Formula & Symmetry & System & Theory & Ionisation energy [eV] \\
\hline
rhombohedral MgS2(11-20) surface & R-3m, #166 & slab thickness = 5.9 Å & r²SCAN & 5.00 \\